Calculated properties

Task: estimate the B3LYP-D4/C-PCM result for the intermediate in the aqueous oxidation of the Si-Si bond of SiHF-Si on an edge of a ten-atom cage cut from silicon and capped with H, as on a (100) face (a cluster model of silicon) by H2O2 with HF (3 further explicit waters, etchant at 1 mol/L, its parts already together, multistep oxidation; at this point: adduct).
Answer: interatomic distance r(Si-Si) for the bond to the departing group 2.367 Å, interatomic distance between Si and O in the new bond 1.953 Å and angle of the new bond relative to the bond to the leaving group 85 °

Q: What does B3LYP-D4/C-PCM give for the second intermediate in the aqueous cleavage of the Si-Si bond of Si(OH)3-SiF3 (a cluster model of silicon) by water (3 further explicit waters, in pure water, associative path; at this point: with the bond broken and a new group on the center)?
A: The interatomic distance r(Si-Si) for the bond to the departing group is 4.189 Å.

Q: What does B3LYP-D4/C-PCM give for the first transition state in the aqueous cleavage of the Si-Si bond of SiH2(NH2)-SiH3 (a cluster model of silicon-rich nitride) by water (3 further explicit waters, in pure water, associative path; at this point: Si-O forms and 4 H transfers)?
A: The interatomic distance r(Si-Si) for the bond to the departing group is 2.345 Å, the magnitude of the imaginary wavenumber is 911 cm^-1, the length of the forming Si–O bond is 2.245 Å and the attack angle relative to the bond to the leaving group is 86 °.

Task: estimate the B3LYP-D4/C-PCM result for the second transition state in the aqueous cleavage of the Si-Si bond of SiF2-Si on an edge of a ten-atom cage cut from silicon and capped with H, as on a (100) face (a cluster model of silicon) by NH2O⁻ (3 further explicit waters, etchant at 1 mol/L, associative path; at this point: Si-O forms).
Answer: interatomic distance r(Si-Si) for the bond to the departing group 2.418 Å, magnitude of the imaginary wavenumber 107 cm^-1, length of the forming Si–O bond 2.399 Å and attack angle relative to the bond to the leaving group 84 °

Q: What does B3LYP-D4/C-PCM give for the third transition state in the aqueous cleavage of the Si-Si bond of Si(OH)3-Si(OH)3 (a cluster model of silicon) by OH⁻ (3 further explicit waters, etchant at 1 mol/L, associative path; at this point: 2 H transfers)?
A: The interatomic distance r(Si-Si) for the bond to the departing group is 3.941 Å and the magnitude of the imaginary wavenumber is 1252 cm^-1.

Q: What does B3LYP-D4/C-PCM give for the first transition state of silicon etching in water, modelled as hydrolysis of the Si-Si bond of the cluster Si(SiH3)F2-SiH3 (2 further explicit waters, in pure water, associative path; at this point: Si-O forms and H transfer)?
A: The interatomic distance r(Si-Si) for the bond to the departing group is 2.411 Å, the magnitude of the imaginary wavenumber is 84 cm^-1, the length of the forming Si–O bond is 1.807 Å and the attack angle relative to the bond to the leaving group is 92 °.

Q: What does B3LYP-D4/C-PCM give for the third transition state in the aqueous cleavage of the Si-Si bond of SiH(SiH3)F-SiH3 (a cluster model of silicon) by water (helped by H3PO4) (3 further explicit waters, etchant at 1 mol/L, associative path; at this point: 3 H transfers)?
A: The interatomic distance r(Si-Si) for the bond to the departing group is 4.072 Å and the magnitude of the imaginary wavenumber is 796 cm^-1.

Task: estimate the B3LYP-D4/C-PCM result for the second transition state in the aqueous cleavage of the Si-Si bond of SiF3-SiH2PH2 (a cluster model of phosphorus-doped silicon) by OH⁻ (3 further explicit waters, etchant at 1 mol/L, associative path; at this point: Si-Si breaks).
Answer: interatomic distance r(Si-Si) for the bond to the departing group 3.183 Å and magnitude of the imaginary wavenumber 148 cm^-1

Q: What does B3LYP-D4/C-PCM give for the first intermediate in the aqueous cleavage of the Si-Si bond of Si(SiH3)F2-SiH3 (a cluster model of silicon) by F⁻ (2 further explicit waters, etchant at 1 mol/L, associative path; at this point: adduct)?
A: The interatomic distance r(Si-Si) for the bond to the departing group is 2.354 Å.